Calculated properties

CrMoP2 (P-3m1); rev-vdW-DF2 (remark: doubtful: it includes the strain energy of another functional's geometry); energy difference ΔE with respect to the P-6m2 arrangement having 12% dissimilar-atom pairs: -1.960 meV per atom